At the DFT-r2SCAN level, LiSr3TaO6 in R-3c shows a u<sub>rms</sub> of O along c at 298 K of 0.111 angstrom and a root mean square atomic displacement (O, ⊥ c, 298 K) of 0.104 angstrom.